DFT results

PrTlTe2 (R-3m); HSE06; net spin moment 0.52 μB per atom
SrSc4Zn5 (P4/mmm), (110) surface, 9.6 Å film; HSE06; work function 3.53 eV
Ag5Sn2 (P-1), Au substituting for Ag (next to 8 Ag and 4 Sn), 1 in 20; GAM (remark: doubtful: it includes the strain energy of another functional's geometry); ΔE<sub>sub</sub> -0.14 eV
Ca3Ag2Zn (P4/mmm); TASK; mean density of states in a window of roughly ±0.2 eV centred on E<sub>F</sub> 0.671 states/eV per atom
HfSn<sub>2</sub>S<sub>2</sub>Se<sub>4</sub>, neutral point defect V<sub>Se</sub> (next to 2 Hf and 1 Sn) in a sheet, supercell size: 27 atoms; r²SCAN; electron affinity χ 5.33 eV
pyrite-type PbO<sub>2</sub>, point defect Te<sub>Pb</sub>, 1 in every 8 substituted; HSE06; computed energy separation between the highest filled and lowest empty states 0.000 eV
Na<sub>4</sub>SnSe<sub>4</sub> (001) (P-42<sub>1</sub>c, tetragonal), 10.9-Å-thick slab; PBEsol+D3(BJ); ionization potential (IP) 5.64 eV
Ru<sub>2</sub>Ni<sub>3</sub>Al<sub>5</sub> (Cmmm, orthorhombic); r²SCAN; lattice parameter a 4.058 Å; unit-cell parameter b 20.33 Å; unit-cell edge length c 3.008 Å; theoretical density 6.869 g/cc; mean nearest-neighbour distance 2.488 Å; shortest interatomic contact 2.462 Å
GaAl4As2Sb3 (Cm), (010) surface, 4.2 Å film; r2SCAN+rVV10; ionization potential (IP) 5.53 eV
CsVS<sub>2</sub> (C2/c, monoclinic); PET-OMat-S (machine-learned potential); mean atomic volume 31.7 Å^3/atom
B<sub>4</sub>AsP<sub>3</sub> (P-43m, cubic); GW (G₀W₀@HSE06); median optical transition energy 7.176 eV
Ir2Rh9Pt (P4/mmm); HSEsol; mean density of states in a window of roughly ±0.4 eV centred on E<sub>F</sub> 0.917 states/eV per atom
Hf<sub>4</sub>NbC<sub>2</sub>N<sub>3</sub> (I4mm, tetragonal); PBEsol; computed energy band gap 0.00 eV
Sr<sub>2</sub>CaAu (Cmcm, orthorhombic), point defect Y<sub>Ca</sub>, 1 in every 6 substituted; HSE06; mean density of states in a window of roughly ±0.4 eV centred on E<sub>F</sub> 0.818 states/eV per atom
Zr2TiIr2In3 (Amm2), (010) surface, 12.9 Å film; HISS; computed energy band gap 0.00 eV
Cu<sub>2</sub>MnSiSe<sub>4</sub> (I-42m, tetragonal), point defect B<sub>Si</sub>, 1 in every 4 substituted; PET-OMat-S (machine-learned potential); ΔE<sub>sub</sub> 0.91 eV
Cs<sub>5</sub>Hg<sub>19</sub> (I4/m, tetragonal), point defect Al<sub>Hg</sub> (4-fold site), 1 in every 19 substituted; HSE06 (remark: doubtful: it includes the strain energy of another functional's geometry); ΔE<sub>sub</sub> 0.97 eV
Ba2HfS2Se2 (I4/mmm), (100) surface, 12.3 Å film; sX-LDA; ionization potential (IP) 4.89 eV
Pb<sub>6</sub>S<sub>2</sub>SeTe<sub>3</sub> (010) (C2/m, monoclinic), 6.6-Å-thick slab; PBEsol; work function 4.34 eV
Y<sub>5</sub>CuIn<sub>4</sub> (110) (P4/mmm, tetragonal), 7.4-Å-thick slab; WC; mean density of states in a window of roughly ±0.2 eV centred on E<sub>F</sub> 0.871 states/eV per atom
MnBiS<sub>2</sub>Br (100) (C2/m, monoclinic), 12.5-Å-thick slab; HISS (remark: not the ground state); electron affinity χ 3.76 eV
TaW6 (I4/mmm); LDA; computed energy band gap 0.00 eV
MgPd<sub>5</sub>Te (P4/mmm, tetragonal), point defect Cl<sub>Te</sub>, 1 in every 4 substituted; HSE06; mean density of states in a window of roughly ±0.4 eV centred on E<sub>F</sub> 0.229 states/eV per atom
SrPd<sub>2</sub>InSi (P4/nmm, tetragonal), neutral point defect Pd<sub>In</sub>, supercell size: 30 atoms; PBEsol; mean density of states in a window of roughly ±0.4 eV centred on E<sub>F</sub> 0.517 states/eV per atom
Pt<sub>3</sub>NiAl<sub>4</sub> (P4/mmm, tetragonal), neutral point defect V<sub>Ni</sub>, supercell size: 32 atoms; r2SCAN-L; mean density of states in a window of roughly ±0.4 eV centred on E<sub>F</sub> 0.381 states/eV per atom
TiP<sub>2</sub>O<sub>6</sub>F<sub>2</sub> (P-3, trigonal); HSE06+D3; computed energy band gap 4.62 eV
ZrSc<sub>3</sub>Ir<sub>6</sub>In<sub>4</sub> (Pm, monoclinic); r²SCAN; computed energy band gap 0.00 eV
RuOsTe4 (P2/m), neutral Te-on-Os antisite, 24-atom cell, from the pure elements; SevenNet-0 (machine-learned potential); energy of formation 1.22 eV
MgCu<sub>2</sub>SnSe<sub>4</sub> (I-4, tetragonal); SG4; computed energy separation between the highest filled and lowest empty states 0.031 eV
In<sub>8</sub>P<sub>5</sub>Sb<sub>3</sub> (Cm, monoclinic), neutral point defect Li<sub>i</sub>, 32-atom cell, chemical potentials of the pure elements; WC (remark: doubtful: it includes the strain energy of another functional's geometry); energy of formation -0.33 eV
TiPd<sub>2</sub>In (P6<sub>3</sub>/mmc, hexagonal); PET-MAD-S 1.6 (machine-learned potential); ΔH<sub>f</sub> -0.54 eV atom⁻¹
HfNb5C3N3 (P3m1), Pb substituting for Hf, 1 in 4; PBEsol; ΔE<sub>sub</sub> 7.88 eV